| crystal | symmetry | case | measured | theory | remark | surface energy [J/m²] |
|---|---|---|---|---|---|---|
| CoRhAl (11-20) | P3m1 | 5.4 Å thick layer | - | GGA-PBEsol | - | 2.2 |
| YNbO4 | P2/c | (001) surface, 7.9 Å film | - | AM05 | - | 1.0 |
| In5N2As3 (11-20) | R3m | 4.0 Å thick layer | - | GGA-PBEsol | - | 0.3 |
| GaSb | I-4m2 | (100) surface, 10.9 Å film | - | DFT-LDA | doubtful: it includes the strain energy of another functional's geometry | 0.5 |
| zircon-type scandium orthophosphate (110) | - | 4.7 Å thick layer | - | GGA-PBEsol | - | 0.9 |
| BaMg2N2 (110) | P2/m | 5.4 Å thick layer | - | PET-OMAD-S (machine-learned potential) | - | 0.0 |
| L11 PtCu (11-20) | R-3m | 5.5 Å thick layer | - | GGA-PBE | - | 1.9 |
| Mo (molybdenum) | - | (110)-oriented surface, 6.6 Å thick layer | Mo (Im-3m): mean surface energy 1.96 J/m² (solid at melting point) | DFT-LDA | - | 3.4 |
| MnS | Fm-3m | (110) surface, 5.1 Å film | - | DFT-LDA | - | 0.9 |
| InAlAsSb | P2221 | (110) surface, 13.1 Å film | - | GGA-PBE | - | 0.4 |
| Ga2AlAsSb2 (100) | Imm2 | 8.6 Å thick layer | - | LAK | doubtful: it includes the strain energy of another functional's geometry | 0.6 |
| NiCuAl (010) | Imm2 | 6.6 Å thick layer | - | GGA-PBE | - | 1.8 |
| Sc2GaN3 (10-10) | P-3m1 | 5.4 Å thick layer | - | rev-vdW-DF2 | doubtful: it includes the strain energy of another functional's geometry | 2.3 |
| W3Mo2Si10 | C2/m | (100) surface, 8.3 Å film | - | LDA (VWN) | doubtful: it includes the strain energy of another functional's geometry | 2.7 |
| Ag3PS4 (silver tetrathiophosphate) | Pmn21 | (100)-oriented surface, 7.5 Å thick layer | - | GGA-PBEsol | - | 0.3 |
| InSb (indium(III) antimonide) | Pmmn | (010)-oriented surface, 15.2 Å thick layer | - | GGA-PBE | - | 0.3 |